| Compound | Symmetry | Method | Result | measured |
|---|---|---|---|---|
| V2O3F | Amm2 | r²SCAN+U | energy above hull 3 meV/atom; density 4.43 g/cm³ | V2O3F (rutile, P42/mnm): density 4.57 g/cm³ (X-ray density, X-ray cell) |
| La2RhAl | Amm2 | r2SCAN | colour CIELAB (L*) 83; colour CIELAB (a*) -1; colour CIELAB (b*) 7; colour CIELAB (C*) 7 | - |
| Ba2Ag2CuMgF14 | P-1 | r²SCAN+U | net magnetic moment 0.00 μB per atom | - |
| intermetallic Sr6Ag2Zn | Fmmm | r2SCAN | shear modulus 12.0 GPa; Young's modulus 30.2 GPa; Poisson ratio 0.25; density 3.95 g/cm³; hydrostatic bulk modulus 20.2 GPa; universal anisotropy index 0.15 | - |
| SrAlSi | P63/mmc | r2SCAN | resistivity times mean free path along worst axis 38.5 ×10⁻¹⁶ Ω m² | - |
| Mg3Pd3Zn2 | Immm | r2SCAN | shear modulus 43.6 GPa; Young's modulus 115 GPa; Poisson ratio 0.31; density 7.07 g/cm³; hydrostatic bulk modulus 102 GPa; universal anisotropy index 2.0 | - |
| LaMn2C2 | Fddd | r2SCAN | mean interband ε2 from 800 to 2500 nm 30 | - |
| Cs2BO3 | P63/mmc | r²SCAN shifted to the HSE06 gap | refractive index at 589 nm (across c) 3.31; refractive index at 589 nm (along c) 1.58 | - |
| Ag2UBr6 | R-3 | r²SCAN+U | mean Bader charge (Ag) 0.55 e; mean Bader charge (U) 2.24 e; mean Bader charge (Br) -0.55 e | - |
| intermetallic CrFe2Pd6 | Fmmm | r2SCAN | site moments (Cr) -3.21 μB; site moments (Fe) 3.46 μB | - |
| cesium plutonium sulfide Cs2Pu3S6 | C2/m | r²SCAN+rVV10 | energy above hull 0.0 meV/atom; cohesive energy 4.76 eV/atom; density 5.61 g/cm³; formation energy with spin-orbit coupling -1.926 eV/atom | - |
| Mg3Pd2Au | P4/mmm | r2SCAN | width of hyperbolic range 0.00 eV; mean interband ε2 from 800 to 2500 nm 22 | - |
| lanthanum magnesium rhodium arsenide La2MgRh3As4 | P-4m2 | r2SCAN | unscreened plasma energy of free electrons 3.79 eV; least unscreened plasma energy over polarisations 2.54 eV; lowest plasmon 16.16 eV; sunlight absorbed by an opaque piece 50 %; daylight through a 10 nm film 37 %; width of hyperbolic range 0.00 eV | - |
| nickel antimonide Ni4Sb | Imma | r2SCAN | states at the Fermi level per eV per atom of its element (Ni 3d) 1.02; states at the Fermi level per eV per atom of its element (Sb 5s) 0.042; states at the Fermi level per eV per atom of its element (Sb 5p) 0.30 | - |
| Ca2CrNbO6 | P21/c | GW (G0W0@r²SCAN) | calculated least direct gap 3.19 eV; calculated band gap with spin-orbit coupling 3.05 eV; quasiparticle weight at valence top 0.71; quasiparticle weight at conduction bottom 0.76 | - |
| yttrium scandium neptunium oxide YSc2NpO8 | Cmmm | r2SCAN | hole mass (along b) 0.51 m_e; hole mass (along c) 3.6 m_e; hole mass (along a) 25 m_e | - |
| intermetallic LaMgCu10 | Pmmm | r2SCAN | quadrupole coupling size (Mg) 7.92 MHz; highest NQR line (Mg) 2.37 MHz | - |
| calcium cobalt boride CaCo4B4 | P42/n | r2SCAN | states at the Fermi level per eV per atom of its element (Ca 3d) 0.11; states at the Fermi level per eV per atom of its element (Co 3d) 0.54; states at the Fermi level per eV per atom of its element (B 2p) 0.087 | - |
| PdAgAu14 | Amm2 | r2SCAN | volume 17.4 Å³ per atom | - |
| AmCm4O10 | R-3m | r2SCAN | site moments (Am) 4.40 μB | - |
| intermetallic FeNi7 | Fm-3m | r2SCAN | mean Bader charge (Fe) 0.49 e; mean Bader charge (Ni) -0.07 e | - |
| calcium bismuth rhodium oxide Ca2BiRhO6 | P21/c | r²SCAN shifted to the HSE06 gap | refractive index at 589 nm (along c) 3.99; refractive index at 589 nm (along b) 4.29; refractive index at 589 nm (perpendicular to the bc plane) 4.41 | - |
| ZnNiCoO(PO4)2 | Pnma | r²SCAN+U | mean electron effective mass 2.10 electron masses | - |
| K2PmHoTe4 | P2/m | r²SCAN+rVV10 | nearest neighbours (Ho–Te) 3.09 Å; nearest neighbours (Pm–Te) 3.15 Å; nearest neighbours (K–Te) 3.45 Å | - |
| Sr2SnGeSe5 | Cmc21 | r²SCAN+rVV10 | mean Bader charge (Sr) 1.52 e; mean Bader charge (Sn) 0.98 e; mean Bader charge (Ge) 0.88 e; mean Bader charge (Se) -0.98 e | - |
| francium rhodium fluoride Fr3RhF6 | Fm-3m | r2SCAN | mean Bader basin volume (Fr) 39.4 Å³; mean Bader basin volume (Rh) 11.8 Å³; mean Bader basin volume (F) 15.9 Å³ | - |
| Na2PaNpTe4 | P2/m | r²SCAN+rVV10 | formation energy -1.20 eV per atom | - |
| lithium nickel phosphide LiNi2P2 | I4/mmm | r2SCAN | field gradient Vzz (Li) -0.03 ×10²¹ V/m²; field gradient Vzz (Ni) 0.72 ×10²¹ V/m²; field gradient's asymmetry (Ni) 0.00; quadrupole coupling size (Ni) 2.82 MHz; highest NQR line (Ni) 1.41 MHz; field gradient Vzz (P) 3.09 ×10²¹ V/m² | - |
| strontium scandium arsenide Sr2ScAs2 | Ibam | r²SCAN+rVV10 | volume 29.2 Å³ per atom | - |
| thallium mercury zinc fluoride Tl3Hg2ZnF9 | P-3m1 | r2SCAN | nearest neighbours (Zn–F) 2.01 Å; nearest neighbours (Hg–F) 2.27 Å; nearest neighbours (Tl–F) 3.00 Å | - |
| intermetallic YMg3Ni | P21/m | r2SCAN | mean Bader charge (Y) 1.38 e; mean Bader charge (Mg) 0.72 e; mean Bader charge (Ni) -3.55 e | - |
| intermetallic V12Au3Al | Pmmm | r2SCAN | resistivity times mean free path along worst axis 37.1 ×10⁻¹⁶ Ω m² | - |